Calculated properties

At the r2SCAN meta-GGA level, an In atom (bonded to 5 O; 3.63 Å from the defect) at interstitial H (charge -1; as H on metal; nearest metals Zn at 1.7 Å, Zn at 1.8 Å, Ga at 3.3 Å, In at 3.5 Å and In at 3.6 Å) in low-density amorphous InGaZnO4 (5.24 g/cm³) (remark: such values missed their lab check, which had only other elements; a learned potential made the glass; usually not the lowest form at this charge; includes a lasting rearrangement of the glass) shows a ¹¹⁵In NQCC (C_Q) of -338 MHz and an EFG asymmetry parameter η of 0.29.
According to optB88-vdW//rev-vdW-DF2, the bond scission of adsorbed SiF(CH3)3 that gives Si(CH3)3* and F* on ruthenium (0001) (remark: not checked against measurements) has a reaction energy relative to isolated adsorbed species, without coadsorbate interactions of 0.48 eV.
According to GGA-PBEsol, the Ga2Se3 analogue of monolayer α-In2Se3 (at -4% biaxial strain, in a form with sixfold metals and the middle anion moved towards a lower metal, on the polar form's lattice) (remark: not checked against measurements; the gap closes away from the polar form, so it's sensitive to the k-mesh) has an E − E_polar of 40.11 meV per 5-atom cell.
According to r2SCAN ΔSCF on HSE06 geometries, an O atom (bonded to 1 H at 0.98 Å and 3 Hf at 2.13 to 2.55 Å; bonded to the added H; 3.1 Å into the monoclinic HfO2 from the interface) at an O vacancy with added 2 H (charge +4; 1.6 Å into the monoclinic HfO2 from the interface) in a stack of monoclinic HfO2(001)/amorphous SiO2 stack (remark: atoms' shifts narrowly missed their lab check; one small model of the interface; the passivant doesn't stay bonded at the defect) has a ΔE_B(O 1s) relative to the same atom in the defect-free system of 3.39 eV.